| formula | space group | system | functional | remark | result |
|---|---|---|---|---|---|
| an isolated pair of neutral I and W atoms | - | lowest electronic state found, head-on collision, by centre-of-mass energy | scalar-relativistic PBE0 | not checked against measurements | distance of closest approach (at 300 eV) 1.008 Å; distance of closest approach (at 1000 eV) 0.751 Å; distance of closest approach (at 3000 eV) 0.554 Å |
| MoOCl3···NH3 reactant complex on the gas-phase addition pathway to Mo(NH2)(OH)Cl3 | - | S = 1/2 | PBE0-D3(BJ)//ωB97X-D3(BJ) | not checked against measurements | enthalpy at 298 K relative to the separated reactants -126.9 kJ/mol |
| gas-phase ion-pair formation e⁻ + InMe2Br → InMeBr⁺ + CH3⁻ + e⁻ | - | - | PBE0-D3(BJ)//ωB97X-D3(BJ) | not checked against measurements | thermochemical threshold energy at 0 K 9.44 eV |
| bare Co(0001) | - | ordered monolayer of the sulfonic acid C12H26O3S (R-SO3H → RSO3* + ½ H2, R = dodecyl) | BEEF-vdW on rev-vdW-DF2 geometries | this kind of calculation missed its lab check | packing density with the lowest energy per molecule (out of 3.17, 3.81 and 4.76) 3.17 molecules/nm² |
| methylated amorphous SiO2 (a model of SiOCH), with 2.8 Si-CH3 and 1.4 OH per nm² | - | reaction O-H* + Ru(acac)2(CO)2 → O-Ru(acac)(CO)2* + Hacac (Ru(acac)2(CO)2 = bis(acetylacetonato)dicarbonylruthenium), 1.45 nm² cell, gas at 10 Pa | transition-state theory on HSE06-D3(BJ)//r2SCAN+rVV10 | r2SCAN+rVV10 missed its lab check on sticking probabilities; one patch of a glass that a learned potential made; the product can fall back, so it assumes a further step that takes 1 s; the slab may have a lower form | log10 of the net rate per site in s⁻¹, ignoring competing reactions (150 °C) -8.6; log10 of the net rate per site in s⁻¹, ignoring competing reactions (250 °C) -6.7; log10 of the net rate per site in s⁻¹, ignoring competing reactions (350 °C) -5.4; log10 of the net rate per site in s⁻¹, ignoring competing reactions (450 °C) -4.4 |
| B-doped layered hexagonal AlN (8.33% of cation sites, layers held flat) | - | relaxed lattice parameters and positions (zero stress), one Al44B4N48 SQS, no configurational averaging | LDA | not checked against measurements | energy relative to the wurtzite phase 246.1 meV per formula unit |
| Cu2O(100) with 5.6 bridging OH per 100 Å² (model for the native oxide on copper) | - | reaction O-H* + HfCl4 → O-HfCl3* + HCl, in-plane cell area 1.43 nm² | r2SCAN+rVV10 | not checked against measurements | reaction energy (from the separated reactants to the adsorbed products) -0.95 eV; reaction energy (from the separated reactants to the separated products) -0.87 eV; desorption energy of the gaseous product 0.07 eV |
| CH4(a) → CH3(a) + H(a) on the Ir(111) surface with a preadsorbed iodine density of 5.8 atoms/nm² | - | slab cell with a surface area of 1.03 nm² | harmonic transition-state theory on rev-vdW-DF2 | this method missed its lab check on clean surfaces' barriers | log10 of the forward rate constant in s⁻¹ (200 °C) 2.3; log10 of the forward rate constant in s⁻¹ (300 °C) 3.7; log10 of the forward rate constant in s⁻¹ (400 °C) 4.7; log10 of the backward rate constant in s⁻¹ (300 °C, per site at unit coverages) 6.1; log10 of the reaction probability per collision from the gas (300 °C, if the layer doesn't block it) -7.6 |
| O vacancy in a sandwich of monoclinic HfO2(010) between Mo(110) electrodes | - | 1.6 Å from the outermost atomic plane of the electrode at interface 1, coordinated by 2 Hf and 2 Mo, 9.4×10¹³ cm⁻² | PBEsol | one site in one model; not checked against measurements | formation energy at the electrode's Fermi level (against O2 molecules) 4.61 eV; scavenging energy to move this site's O into the electrode (negative if favourable) (between the electrode's inner atoms) 3.74 eV; energy to move this site's O to the nearer interface (negative if favourable) 0.13 eV |
| indium gallium zinc oxide | #160 | chromium-for-gallium substitution, ordered structure, charge state +1, 2 unpaired electrons, phonon-carrier scattering neglected, defect concentration 1×10²⁰ cm⁻³, directionally averaged | HSE06 (partly with r2SCAN force constants) + T-matrix and Boltzmann transport | the same calculation in r2SCAN missed its lab check on dopants that give free carriers; leaves out scattering by the defect's spin or reorientation; the real, disordered material conducts heat much less well | lattice thermal conductivity at 300 K (with only the defect's mass change) 25.3 W/(m K) |
| monoclinic hafnium oxide | #14 | cobalt at an interstitial site, most favourable atomic arrangement for each defect charge | HSE06 | the supercell may bias an open shell's anisotropy; not checked against measurements | lowest principal value of the elastic dipole (positive if it expands the crystal) (charge +3, Fermi level at the valence band top) 1.8 eV; middle principal value of the elastic dipole (positive if it expands the crystal) (charge +3, Fermi level at the valence band top) 12.1 eV; highest principal value of the elastic dipole (positive if it expands the crystal) (charge +3, Fermi level at the valence band top) 16.6 eV |
| Si–Si oxidation by HO2⁻(aq) in silicon modeled as the SiH2F-SiH3 cluster | - | 1 M etchant, +3 explicit H2O, multi-step oxidation | LC-ωPBE-D3(BJ)/SMD//B3LYP-D4 | this method missed its lab check | Gibbs energy of the reactant complex relative to the separated reactants (25 °C) 21.9 kJ/mol; Gibbs energy of the first intermediate relative to the separated reactants (adduct, 25 °C) 11.4 kJ/mol; Gibbs energy of the second transition state relative to the separated reactants (Si-O forms and Si-O breaks, 25 °C) 22.0 kJ/mol; Gibbs energy of the second intermediate relative to the separated reactants (adduct, 25 °C) -31.3 kJ/mol; Gibbs energy of the third transition state relative to the separated reactants (Si-O forms, Si-Si breaks and O-O breaks, 25 °C) 20.9 kJ/mol; Gibbs energy of the product complex relative to the separated reactants (25 °C) -550.7 kJ/mol |
| otherwise hydrogen-terminated Ge(110) surface | - | reaction Ge2H6(g) → GeH3* + GeH3* (dissociative adsorption) at two bonded surface atoms (bare Ge and bare Ge), in-plane supercell area 1.36 nm² | rev-vdW-DF2//r2SCAN+rVV10 | not checked against measurements; other bonds change too; the product isn't quite the equation's | reaction energy (from the separated reactants to the product) -0.26 eV |
| the gas-phase ion-pair formation e⁻ + BrF5 → BrF4⁺ + F⁻ + e⁻ | - | - | PBE0-D3(BJ)//ωB97X-D3(BJ) | not checked against measurements | thermochemical threshold energy at 0 K 9.96 eV |
| the gas-phase dissociation CoH(CO)⁺ → Co(CO)⁺ + H | - | - | ωB97M-V//ωB97X-D3(BJ) | not checked against measurements; a ground state's spin is unsure | dissociation energy at 0 K 1.55 eV |
| cubic gallium phosphide | - | silicon at an interstitial site, at the lowest point of the migration energy curve | PBEsol | a rival form or path lies close; not checked against measurements | lowest principal value of the elastic dipole (positive if it expands the crystal) (charge 0) 4.9 eV; middle principal value of the elastic dipole (positive if it expands the crystal) (charge 0) 10.6 eV; highest principal value of the elastic dipole (positive if it expands the crystal) (charge 0) 20.0 eV |